First-principles data

Q: What does r2SCAN+rVV10 on rescaled r2SCAN geometries give for O at a vacancy trap site in Mo in No. 229 (remark: not checked against measurements)?
A: The log10 of the vacancy concentration per host atom required to trap 50% of the O at 100 °C is -37.2, the log10 of the vacancy concentration per host atom required to trap 50% of the O at 400 °C is -20.3 and the log10 of the vacancy concentration per host atom required to trap 50% of the O at 800 °C is -12.5.

Task: estimate the scalar-relativistic r2SCAN result for a pair of neutral Ti and Hf atoms in vacuum (lowest potential curve found, separated-atom asymptote set to zero) (remark: not checked against measurements).
Answer: interaction potential at an internuclear distance of 0.7 Å 619.7 eV, interaction potential at an internuclear distance of 0.8 Å 359.2 eV and interaction potential at an internuclear distance of 0.9 Å 211.4 eV